Simulation summary

Crystal & Symmetry & Case & Method & Result \\
\hline
tetragonal Pt₂IrTi & No. 123 & - & PBEsol+DMFT & maximum long-time d-shell magnetic moment in the paramagnetic phase 0.000 μB; largest instantaneous d-shell magnetic moment 1.555 μB; quasi-particle mass in units of the bare band mass 1.013 \\
hexagonal MoTiS₂Te₂ & No. 187 & - & PBEsol+DMFT & maximum long-time d-shell magnetic moment in the paramagnetic phase 0.170 μB; largest instantaneous d-shell magnetic moment 1.773 μB \\
orthorhombic Al₂MnY & No. 63 & - & PBEsol+DMFT & maximum long-time d-shell magnetic moment in the paramagnetic phase 2.978 μB; largest instantaneous d-shell magnetic moment 3.253 μB \\
ThCr2Si2-type Co₂SrSi₂ & - & -1% biaxial strain parallel to (001) & PBEsol+DMFT & maximum long-time d-shell magnetic moment in the paramagnetic phase 0.073 μB; largest instantaneous d-shell magnetic moment 1.347 μB; quasi-particle mass in units of the bare band mass 1.184 \\
tetragonal RhZrHf₂ & No. 123 & - & PBEsol+DMFT & maximum long-time d-shell magnetic moment in the paramagnetic phase 0.069 μB; largest instantaneous d-shell magnetic moment 1.231 μB; quasi-particle mass in units of the bare band mass 1.026 \\
cubic ReV & No. 221 & - & PBEsol+DMFT & maximum long-time d-shell magnetic moment in the paramagnetic phase 0.086 μB; largest instantaneous d-shell magnetic moment 1.754 μB; quasi-particle mass in units of the bare band mass 1.082 \\
half-Heusler PtTiGe & - & uniaxially strained by -1% along [111] & PBEsol+DMFT & maximum long-time d-shell magnetic moment in the paramagnetic phase 0.056 μB; largest instantaneous d-shell magnetic moment 1.573 μB \\
rhombohedral lanthanum orthoferrite & - & at p = 2.5 GPa & PBEsol+DMFT & maximum long-time d-shell magnetic moment in the paramagnetic phase 4.625 μB; largest instantaneous d-shell magnetic moment 4.658 μB \\
MnFe2Ni & R-3m & - & PBEsol+DMFT & maximum long-time d-shell magnetic moment in the paramagnetic phase 2.977 μB; largest instantaneous d-shell magnetic moment 3.327 μB \\
TiAgGa & Amm2 & - & PBEsol+DMFT & maximum long-time d-shell magnetic moment in the paramagnetic phase 0.387 μB; largest instantaneous d-shell magnetic moment 1.700 μB; quasi-particle mass in units of the bare band mass 1.339 \\
NiAs-type BiRh & No. 194 & - & PBEsol+DMFT & maximum long-time d-shell magnetic moment in the paramagnetic phase 0.054 μB; largest instantaneous d-shell magnetic moment 1.139 μB; quasi-particle mass in units of the bare band mass 1.092 \\
orthorhombic ordered Sr₀.₅Ca₀.₅Mn₂Ge₂ & No. 65 & - & PBEsol+DMFT & maximum long-time d-shell magnetic moment in the paramagnetic phase 3.389 μB; largest instantaneous d-shell magnetic moment 3.567 μB \\
tetragonal NiPt₄Co & No. 123 & uniaxially strained by +1.5% along [100] & PBEsol+DMFT & maximum long-time d-shell magnetic moment in the paramagnetic phase 1.338 μB; largest instantaneous d-shell magnetic moment 1.807 μB; quasi-particle mass in units of the bare band mass 2.115 \\
tetragonal Ag₃Nb & No. 129 & - & PBEsol+DMFT & maximum long-time d-shell magnetic moment in the paramagnetic phase 0.170 μB; largest instantaneous d-shell magnetic moment 1.769 μB; quasi-particle mass in units of the bare band mass 1.108 \\
cubic calcium ferrate(IV) & - & - & PBEsol+DMFT & maximum long-time d-shell magnetic moment in the paramagnetic phase 3.604 μB; largest instantaneous d-shell magnetic moment 3.782 μB \\
SrRuP & P4/nmm & - & PBEsol+DMFT & maximum long-time d-shell magnetic moment in the paramagnetic phase 0.060 μB; largest instantaneous d-shell magnetic moment 1.420 μB; quasi-particle mass in units of the bare band mass 1.055 \\